Simulation summary

r2SCAN ΔSCF predicts that an O atom (neighbours Zn at 1.87 Å (which has 4 O), Zn at 1.97 Å (4 O), Zn at 2.03 Å (4 O), In at 2.23 Å (5 O); 3.72 Å from the defect) at an O vacancy (charge +2; the missing O was bonded to 1 In and 3 Zn; nearest metals Zn at 2.0 Å, Zn at 2.0 Å, In at 2.4 Å, Zn at 2.5 Å and Zn at 2.9 Å) in amorphous InGaZnO_x (In/Ga/Zn molar ratio 1/3/6) (remark: not checked against measurements; a learned potential made the glass; without the cell's charged background, about 0.2 eV higher per unit of positive charge) has an O 1s XPS binding energy shift vs. the mean over O atoms in the defect-free film of 0.09 eV.